Simulation summary

Task: estimate the optPBE-vdW result for neutral interstitial H (H(i)) in ordered InAs0.25Sb0.75 (space group Pmm2, #25) (32-site supercell, all Δμ = 0 relative to the elemental phases) (remark: doubtful: it includes the strain energy of another functional's geometry).
Answer: formation energy 1.49 eV